Task: estimate the PET-OMAD-S+D3(BJ) (machine-learned potential) result for GaN (P63/mmc).
Answer: ΔE relative to the WZ phase 528.6 meV atom⁻¹